Calculated properties

At the DFT (PBEsol) level, ULa3As4 (space group Pm-3m) shows an energy of mixing from UAs and LaAs in the Fm-3m structure of 55.67 meV/atom, a Poisson's ratio (Hill average) of 0.256, a longitudinal speed of sound in a polycrystal of 4.272 km/s, a transverse speed of sound in a polycrystal of 2.448 km/s and an elastic Debye temperature of 269.6 K.